Calculated properties

- Mg3MoO6 (R-3): r2SCAN V/N 11 Å³ per atom
- Ag3Mn(PO4)2 (P-1): r²SCAN+U (remark: without LO-TO splitting) maximum zone-center phonon frequency (no LO-TO splitting) 1087 cm⁻¹